Compound, Case, Functional, Remark, Initial-state ΔBE(In 1s) vs. the In mean in the defect-free film [eV], "ΔEB(In 1s, initial state) with respect to the same site in the defect-free cell [eV]"
InGaZnO₄ with an amorphous structure, "In atom (bonded to 6 O; 2.92 Å from the defect) at interstitial H (charge -1; as a hydroxyl; nearest metals Zn at 2.5 Å, Zn at 2.6 Å, In at 2.6 Å, In at 2.8 Å and Ga at 2.9 Å)", r2SCAN, "not checked against measurements; a learned potential made the glass; metals trap two of the electrons, and in HSE06 such forms are almost never as stable as charge +1; includes a lasting rearrangement of the glass; without the cell's charged background, about 0.2 eV higher per unit of positive charge; with the core hole its sign may differ", -0.15, -0.10